Simulation summary

Calculations on Hg₃Zn₂MgSe₄Te₂ (Cm) with sX-LDA (remark: doubtful: it includes the strain energy of another functional's geometry) yield an energy of mixing ΔE_mix (reference states: MgZn₅Se₄Te₂ and MgHg₅Se₄Te₂, both in space group P31m) of -2.469 meV/atom.